## Na2YbNb2O7 (space group Imm2)
r2SCAN results
spin polarisation of current: 17 %

## K4U3MoO12 (space group I4/mmm)
r2SCAN+U results
energy of formation: -2.85 eV per atom